Calculated properties

linear response in PBEsol predicts that TaNb2 in I4/mmm has an electron-phonon coupling λ of 1.11.
linear response in PBEsol gives Li<sub>3</sub>In in Fm-3m an electron-phonon coupling λ of 0.53.
linear response in PBEsol predicts that BaTl2 in Imma has an electron-phonon coupling λ of 0.34.
linear response in PBEsol gives Ca<sub>3</sub>Rh<sub>4</sub>Sn<sub>4</sub> in I-43m an electron-phonon coupling λ of 0.32.